Computed values

r2SCAN+rVV10 run on a free-standing (100) film of 7 cation layers cut from antipolar orthorhombic (Pbca) ZrO2, indexed on a 10.1 × 5.3 × 5.1 Å cell, bare (remark: the same calculation in HSE06 missed its lab check; the k-mesh can miss a band edge) finished: depth of the bulk valence band maximum below the higher of the two surface vacuum levels = 7.80 eV, ionisation potential from the bulk valence band maximum at the lower-vacuum-level face = 7.70 eV
r2SCAN+rVV10 run on polar o-phase (Pca21) HfO2 (011) film with 6 layers of metal ions and vacuum on both sides, polar axis c, 1×2 cell, with 1 × (O²⁻ added on the positive face and O²⁻ taken off on the negative face) per 74 Å² cell (remark: not checked against measurements; the k-mesh can miss a band edge) finished: ionisation potential at the positive polar surface = 5.27 eV, ionization energy of the negative polar surface = 5.92 eV, E_vac − E_CBM at the positive polar face = 2.16 eV, χ (P⁻ surface) = 2.82 eV, calculated bandgap (counting any surface states) = 3.10 eV
HSE06 on r2SCAN+rVV10 geometries run on polar o-phase (Pca21) Hf0.5Zr0.5O2 (001) film with 6 layers of metal ions and vacuum on both sides, polar axis c, Hf and Zr in alternate planes, at -1.5% biaxial strain, with 1 × (OH⁻ added on the positive face and H⁺ added on the negative face) per 26 Å² cell (remark: this method missed its lab check; sensitive to the arrangement of H; the k-mesh can miss a band edge) finished: ionization energy (IE) from the bulk VBM at the face with positive polarization charge = 7.53 eV, E_vac − E_VBM(bulk) at the negative polar surface = 7.93 eV